DFT results

Pb3VBr8 (R-3m) by r2SCAN+U+rVV10 shifted to the HSE06 gap => ordinary refractive index at 589 nm 2.25, c-axis refractive index at 589 nm 2.14
Fe3Cr2P6TeO24 (R3) by r2SCAN+U shifted to the HSE06 gap => ordinary refractive index at 589 nm 1.97, c-axis refractive index at 589 nm 2.02
Cd4OF6 (P42/nmc) by r2SCAN shifted to the HSE06 gap => ordinary refractive index at 589 nm 1.69, c-axis refractive index at 589 nm 1.68
PbInCrF6 (P-31c) by r2SCAN+U shifted to the HSE06 gap => ordinary refractive index at 589 nm 1.92, c-axis refractive index at 589 nm 1.86